isolated Ni(ads) on biaxially strained Al(111) (ε = −1.5%, compressive) by transition-state theory on PBEsol with r²SCAN+rVV10's prefactor (remark: not checked against measurements) -> rate per path of hopping in the easiest direction (25 °C) 1.1e+11 s⁻¹
single cobalt adatom on Ta(110) whose surface layer is a quarter Zr by transition-state theory on RPBE with r²SCAN+rVV10's prefactor (remark: not checked against measurements; functionals disagree on its spin; the added element's arrangement is assumed) -> rate per path of hopping in the easiest direction (25 °C) 3.8e-05 s⁻¹, rate per path of hopping in the easiest direction (100 °C) 0.10 s⁻¹, rate per path of hopping in the easiest direction (250 °C) 820 s⁻¹, rate per path of hopping in the easiest direction (400 °C) 120000 s⁻¹
isolated Al(ads) on biaxially strained Cu(100) (ε = −3%, compressive) by transition-state theory on r²SCAN+rVV10 (remark: not checked against measurements) -> rate per path of hopping in the easiest direction (25 °C) 8400 s⁻¹, rate per path of hopping in the easiest direction (100 °C) 510000 s⁻¹, rate per path of hopping in the easiest direction (250 °C) 5.5e+07 s⁻¹, rate per path of hopping in the easiest direction (400 °C) 7.4e+08 s⁻¹
isolated nickel adatom on the (111) surface of gold subjected to 3% tensile biaxial strain by transition-state theory on r²SCAN+rVV10 (remark: not checked against measurements; functionals disagree on its spin; only a scale, as the barrier is under 3 kT) -> rate per path of hopping in the easiest direction (250 °C) 3.2e+11 s⁻¹, rate per path of hopping in the easiest direction (400 °C) 5.6e+11 s⁻¹
single Ir adatom on monolayer h-BN by transition-state theory on HSE06//r²SCAN+rVV10 with r²SCAN+rVV10's prefactor (remark: the same calculation in r2SCAN+rVV10 missed its lab check on barriers; functionals disagree on its spin; only a scale, as the barrier is under 3 kT) -> rate per path of hopping in the easiest direction (100 °C) 2.2e+11 s⁻¹, rate per path of hopping in the easiest direction (250 °C) 4.6e+11 s⁻¹, rate per path of hopping in the easiest direction (400 °C) 6.9e+11 s⁻¹
a single Pt adatom on Zn(0001) by transition-state theory on r²SCAN+rVV10 (remark: this method missed its lab check on barriers; the adatom is metastable, as it's lower once it enters or rearranges the surface; the prefactor is assumed, and may be tenfold off; only a scale, as the barrier is under 3 kT) -> rate per path of hopping in the easiest direction (25 °C) 3.3e+12 s⁻¹, rate per path of hopping in the easiest direction (100 °C) 4.7e+12 s⁻¹, rate per path of hopping in the easiest direction (250 °C) 7.6e+12 s⁻¹, rate per path of hopping in the easiest direction (400 °C) 1.1e+13 s⁻¹
single In atom adsorbed on Mg(0001) by transition-state theory on PBEsol with r²SCAN+rVV10's prefactor (remark: the same calculation in r2SCAN+rVV10 missed its lab check on barriers; only a scale, as the barrier is under 3 kT) -> rate per path of hopping in the easiest direction (25 °C) 6e+11 s⁻¹, rate per path of hopping in the easiest direction (100 °C) 6.3e+11 s⁻¹, rate per path of hopping in the easiest direction (250 °C) 6.7e+11 s⁻¹, rate per path of hopping in the easiest direction (400 °C) 6.9e+11 s⁻¹
single H atom adsorbed on Pd(111) by transition-state theory on PBEsol (remark: the same calculation in r2SCAN+rVV10 missed its lab check on barriers) -> rate per path of hopping in the easiest direction (25 °C) 1.9e+10 s⁻¹, rate per path of hopping in the easiest direction (100 °C) 7.1e+10 s⁻¹, rate per path of hopping in the easiest direction (250 °C) 3.4e+11 s⁻¹
isolated silver adatom on the (111) surface of rhodium subjected to 3% tensile biaxial strain by transition-state theory on PBEsol (remark: not checked against measurements) -> rate per path of hopping in the easiest direction (25 °C) 2.7e+10 s⁻¹, rate per path of hopping in the easiest direction (100 °C) 5.9e+10 s⁻¹
a single Ti adatom on Ir(111) under 3% of biaxial tension by transition-state theory on RPBE with r²SCAN+rVV10's prefactor (remark: not checked against measurements) -> rate per path of hopping in the easiest direction (25 °C) 300000 s⁻¹, rate per path of hopping in the easiest direction (100 °C) 7.9e+06 s⁻¹, rate per path of hopping in the easiest direction (250 °C) 3.3e+08 s⁻¹, rate per path of hopping in the easiest direction (400 °C) 2.6e+09 s⁻¹
one adsorbed Cr atom on the bare (10-10) surface of AlN by transition-state theory on rev-vdW-DF2 with r²SCAN+rVV10's prefactor (remark: the same calculation in r2SCAN+rVV10 missed its lab check on barriers; assumes that the spin changes freely along the path; the prefactor is assumed, and may be tenfold off) -> rate per path of hopping in the easiest direction (25 °C) 3.3e+09 s⁻¹, rate per path of hopping in the easiest direction (100 °C) 1.6e+10 s⁻¹, rate per path of hopping in the easiest direction (250 °C) 1e+11 s⁻¹, rate per path of hopping in the easiest direction (400 °C) 2.7e+11 s⁻¹
isolated Na adatom on Cl-passivated Si(111) with one Cl per top-layer Si atom by transition-state theory on PBEsol with r²SCAN+rVV10's prefactor (remark: the same calculation in r2SCAN+rVV10 missed its lab check on barriers; only a scale, as the barrier is under 3 kT) -> rate per path of hopping in the easiest direction (400 °C) 3.2e+11 s⁻¹
isolated Ta(ads) on biaxially strained Ti(0001) (ε = −3%, compressive) by transition-state theory on PBEsol (remark: not checked against measurements; the program warned about an electronic state; the clean slab's structure differs between functionals) -> rate per path of hopping in the easiest direction (25 °C) 7.6e+09 s⁻¹, rate per path of hopping in the easiest direction (100 °C) 2e+10 s⁻¹
one adsorbed In atom on the bare (100) surface of TiC by transition-state theory on rev-vdW-DF2 with r²SCAN+rVV10's prefactor (remark: the same calculation in r2SCAN+rVV10 missed its lab check on barriers) -> rate per path of hopping in the easiest direction (25 °C) 2.8e+09 s⁻¹, rate per path of hopping in the easiest direction (100 °C) 8.3e+09 s⁻¹, rate per path of hopping in the easiest direction (250 °C) 2.9e+10 s⁻¹